First-principles data

| Formula | Space group | Method | Splitting between the top valence band and the next same-spin band [eV] |
|---|---|---|---|
| SrCa₂IrO₆ | No. 14 | r²SCAN | 0.00 |